DFT results

CsLiSeO3·2H2O in Cm
functional: r2SCAN
distance to the next valence band: 0.42 eV

MgH2 in Pbca, no. 61
functional: r2SCAN
bulk over shear modulus: 1.42
longitudinal sound speed: 8.05 km/s
transverse sound speed: 4.85 km/s
mean sound speed: 5.37 km/s
Debye temperature: 770 K
minimum lattice thermal conductivity: 2.3 W/(m K)